formula & symmetry & theory & remark & result \\
\hline
Sc2Hf3Si4 & P21/c & r²SCAN & - & resistivity times mean free path along worst axis 27.8 ×10⁻¹⁶ Ω m² \\
Nd4N2Se3 & C2/c & r²SCAN & 4f levels left out & energy above hull 0.0 meV/atom; density 6.43 g/cm³ \\
barium nickel sulfide Ba$_6$Ni$_{25}$S$_{27}$ & Pm$\bar{3}$m & r²SCAN & - & colour CIELAB (L*) 69; colour CIELAB (a*) -8; colour CIELAB (b*) 17; colour CIELAB (C*) 19 \\
barium copper fluoride Ba$_2$Cu$_2$F$_7$ & P$\bar{1}$ & r²SCAN & - & magnetisation 0.062 T \\